When Sc₃As₂Se (#71) is calculated with r²SCAN with the coupling to phonons, the electronic heat capacity coefficient calculated with r2SCAN, after any correction for spin-orbit interaction is 5.19 mJ/(mol K²).